Simulation summary

[r2SCAN+U+rVV10] BiTe3Tm (#160): mass density = 7.46 g cm⁻³, E_hull (compound itself excluded from the hull) = 23 meV per atom